Calculated properties

| compound | space group | functional | modulus of rigidity (G) [GPa] | Young's modulus of elasticity [GPa] |
|---|---|---|---|---|
| RuSn | P213 | r²SCAN | 81.6 | 211 |
| Ir3Te8 | R-3 | r2SCAN+rVV10 | 58.8 | 142 |